Calculated properties

Crystal & Symmetry & Case & Functional & Remark & Result & measured \\
\hline
TeI (tellurium monoiodide) & P$\bar{3}$m1, No. 164 & - & r2SCAN+D4 & - & ρ 5.37 g/cm³ & TeI (β, C2/m): density 5.57 g/cm³ (single crystal, observed density, direct density measurement) \\
Cs$_{4}$Zr$_{9}$N$_{12}$ & P$\bar{3}$, No. 147 & - & r2SCAN+rVV10 & - & bulk modulus 20 GPa & - \\
LiNbO3-type FeScO$_{3}$ & R3c, No. 161 & - & PBEsol, with faces that a learned potential relaxed and DFT didn't & - & formation energy of a 5 nm nanoparticle from MLIP-relaxed slabs (no DFT relaxation) -2.282 eV per atom & - \\
ZnB2O4 & R-3 & - & HSE06 & - & calculated direct band gap 7.22 eV & - \\
Bi$_{7}$AlSi$_{8}$O$_{28}$ & C2, No. 5 & - & B3LYP & - & calculated energy band gap 4.04 eV & - \\
Cs$_{2}$Cu$_{2}$TiSnO$_{6}$ & P2/c, No. 13 & (010) slab & HSE06, as a correction to r2SCAN+rVV10 & - & HSE06 ionisation potential (IP) 2.91 eV; HSE06 electron affinity of the most stable surface 0.36 eV & - \\
VMo$_{2}$Si$_{6}$ & C222, No. 21 & (201) slab & r²SCAN & - & work function 4.48 eV & - \\
Cu$_{16}$B$_{15}$PSe$_{16}$S$_{16}$ & P1, No. 1 & - & r2SCANh & - & enthalpy of formation -0.31 eV per atom & - \\
GeSi$_{38}$BC$_{39}$As & P1, No. 1 & - & r²SCAN & - & E$_{hull}$ (compound itself excluded from the hull) 42 meV per atom & - \\
Sr4As2O & I4/mmm & (110) surface & r²SCAN & - & surface formation energy 0.64 J/m^2 & - \\
Ag$_{6}$Be$_{2}$GaSn$_{2}$MoTe$_{12}$ & Fmm2, No. 42 & - & r2SCAN+rVV10 & the magnetic order is undecided & maximum on-site magnetic moment 0.74 μ_B; magnetisation μ$_{0M}$ 0.01 T; modulus of the electron spin polarization P(E$_{F}$) 64 %; energetic preference for ferromagnetism over the lowest-lying alternative ordering 1 meV per magnetic atom & - \\
YZrP$_{2}$ & P4/mmm, No. 123 & - & r²SCAN & - & enthalpy of formation -1.65 eV per atom & - \\
NaBeN & P4/nmm, No. 129 & - & HSE06 & - & calculated direct band gap 3.02 eV & - \\
MnFeAl$_{2}$ & I4/mmm, No. 139 & (100) slab, slab: large & r²SCAN & - & ΔE_N* (r2SCAN) -1.41 eV; ΔE_O* (r2SCAN) -1.30 eV; r²SCAN adsorption energy difference ΔE_N* − ΔE_O* -0.12 eV & - \\
HfMoN3 & Cmcm & (011) surface & r²SCAN & - & surface formation energy 1.03 J/m^2 & - \\
wurtzite MgSe & P63mc & - & r2SCAN+rVV10 & - & ρ 3.29 g/cm³; E$_{hull}$ (compound itself excluded from the hull) 19 meV per atom; atomization energy per atom 3.71 eV per atom & MgSe (phase not stated): cohesive energy 662 kJ/mol (heats of formation); MgSe (rock salt, Fm-3m): density 4.21 g/cm³ \\